Calculated properties

With r2SCAN + SOC, we obtain for W3MoS8 (P-6m2, #187) (remark: The undoped crystal's own electrons and holes change the coefficient by 10 μV/K or more up to 10¹⁸ per cm³ at 900 K, and the second set's often at heavier doping and lower temperature too. Those values hang on the gap, and on giving electrons and holes the same relaxation time. r2SCAN usually makes a gap too narrow. HSE06 gives these bands a gap of 1.29 eV) a Seebeck coefficient S (undoped, DOS scattering, 600 K) of 354 μV K⁻¹ and a Seebeck coefficient S (undoped, DOS scattering, 900 K) of 333 μV K⁻¹.
With HSE06 + SOC, we obtain for CdIn4As4Se (R3m, #160) a Seebeck coefficient S (undoped, DOS scattering, 300 K) of -569 μV K⁻¹, a Seebeck coefficient S (undoped, DOS scattering, 600 K) of -274 μV K⁻¹ and a Seebeck coefficient S (undoped, DOS scattering, 900 K) of -180 μV K⁻¹.
Calculations on MgSnTe2 (R-3m, #166) with r2SCAN + SOC (remark: The undoped crystal's own electrons and holes change the coefficient by 10 μV/K or more up to 10¹⁹ per cm³ at 300 K, up to 10²⁰ at 600 K and up to 10²⁰ at 900 K, and the second set's often at heavier doping and lower temperature too. Those values, of which some even have their sign reversed, hang on the overlap, and on giving electrons and holes the same relaxation time. r2SCAN can close a real gap. HSE06 gives these bands no gap) yield a Seebeck coefficient S (undoped, DOS scattering, 300 K) of 17 μV K⁻¹, a Seebeck coefficient S (undoped, DOS scattering, 600 K) of 27 μV K⁻¹ and a Seebeck coefficient S (undoped, DOS scattering, 900 K) of 23 μV K⁻¹.
With r2SCAN + SOC, we obtain for BaLaCuS3 (Pnma) (remark: The undoped crystal's own electrons and holes change the coefficient by 10 μV/K or more up to 10¹⁸ per cm³ at 900 K, and the second set's often at heavier doping and lower temperature too. Those values hang on the gap, and on giving electrons and holes the same relaxation time. r2SCAN usually makes a gap too narrow. HSE06 gives these bands a gap of 1.92 eV) a Seebeck coefficient S (undoped, DOS scattering, 900 K) of -725 μV K⁻¹.
Calculations on Cd2P3Cl (C2/c, #15) with HSE06 + SOC yield a Seebeck coefficient S (undoped, DOS scattering, 900 K) of -737 μV K⁻¹.
Calculations on CuCoSnS4 (Imma, #74) with r2SCAN + SOC (remark: The undoped crystal's own electrons and holes change the coefficient by 10 μV/K or more up to 10¹⁹ per cm³ at 600 K and up to 10²⁰ at 900 K, and the second set's often at heavier doping and lower temperature too. Those values, of which some even have their sign reversed, hang on the gap, and on giving electrons and holes the same relaxation time. r2SCAN usually makes a gap too narrow) yield a Seebeck coefficient S (undoped, DOS scattering, 300 K) of -675 μV K⁻¹, a Seebeck coefficient S (undoped, DOS scattering, 600 K) of -385 μV K⁻¹ and a Seebeck coefficient S (undoped, DOS scattering, 900 K) of -282 μV K⁻¹.
With r2SCAN + SOC, we obtain for NdRh3C (Pm-3m, #221) (remark: The undoped crystal's own electrons and holes change the coefficient by 10 μV/K or more up to 10²¹ per cm³ at 300 K, up to 10²¹ at 600 K and up to 10²¹ at 900 K, and the second set's often at heavier doping and lower temperature too. Those values, of which some even have their sign reversed, hang on the overlap, and on giving electrons and holes the same relaxation time. r2SCAN can close a real gap. In the DFT code and without spin-orbit coupling, HSE06 gives these bands no gap) a Seebeck coefficient S (undoped, DOS scattering, 300 K) of 8 μV K⁻¹, a Seebeck coefficient S (undoped, DOS scattering, 600 K) of 21 μV K⁻¹ and a Seebeck coefficient S (undoped, DOS scattering, 900 K) of 29 μV K⁻¹.
With r2SCAN + SOC, we obtain for Pt3Ge (I4/mcm, #140) (remark: The undoped crystal's own electrons and holes change the coefficient by 10 μV/K or more up to 10²¹ per cm³ at 300 K, up to 10²¹ at 600 K and up to 10²¹ at 900 K, and the second set's often at heavier doping and lower temperature too. Those values hang on the overlap, and on giving electrons and holes the same relaxation time. HSE06 gives these bands no gap) a Seebeck coefficient S (undoped, DOS scattering, 300 K) of -40 μV K⁻¹, a Seebeck coefficient S (undoped, DOS scattering, 600 K) of -44 μV K⁻¹ and a Seebeck coefficient S (undoped, DOS scattering, 900 K) of -40 μV K⁻¹.